Simulation summary

Task: estimate the HSE06 result for the (110) surface of Cu2In2SeS3 in C2 (ending in S over In, from the bulk band edges).
Answer: CBM depth below vacuum 4.80 eV

Q: What does r2SCAN with HSE06 band edges give for a Zn vacancy defect (VZn) in AgZnPO₄ in P2₁ (at (0.48, 0.69, 0.17), Wyckoff 2a) (remark: further charges may be stable)?
A: The no-phonon line energy for electron trapping by the defect in charge state -1 is 1.44 eV, the relaxation energy for electron capture in charge state -1 is 1.31 eV, the mean phonon energy ħω for electron capture at q = -1 is 57 meV and the classical barrier for nonradiative electron capture in the -1 charge state is 0.00 eV.

Task: estimate the r2SCAN+U result for the (10-12) surface of ZnNiPdF6 in P-31c (ending in 2 F over 2 F and ZnNi).
Answer: local moment on the nickel atoms nearest the surface 1.69 μB

Q: What does r²SCAN give for the random-alloy phase of Ge₀.₆₁₉Sn₀.₃₈₁O₂ in P4₂/mnm?
A: The mean separation between nearest-neighbor tin and oxygen atoms is 2.04 Å and the mean separation between nearest-neighbor germanium and oxygen atoms is 1.91 Å.

Q: What does r2SCAN+U+rVV10 give for CsCrH₂F₆ in C2/c?
A: The E_exf per unit area is 11.1 meV/Å^2, the layer exfoliation energy (ΔE_exf) is 32 meV per atom, the E_exf (lower-energy stacking) is 12.2 meV/Å^2 and the depth of the monolayer valence band maximum below the vacuum level is 7.63 eV.

Task: estimate the r²SCAN result for the ordered Ba₀.₂₅Sr₀.₇₅TiO₃(101) surface in P4/mmm (terminated by O (out of SrO), with TiO (out of TiO₂), O (out of SrO), TiO (out of TiO₂) and BaO beneath, from the bulk band edges).
Answer: CBM depth below vacuum 4.39 eV

Q: What does HSE06 give for the columbite-type MgV₂O₆(100) surface (O-terminated, with V beneath, from the bulk band edges)?
A: The E_vac − E_VBM is 8.83 eV.

Task: estimate the r2SCAN+rVV10 result for the NbCl₄(001) surface in C2/m (terminated by 2 Cl, with Cl beneath).
Answer: outward relaxation of surface Cl atoms relative to the slab center 0.02 Å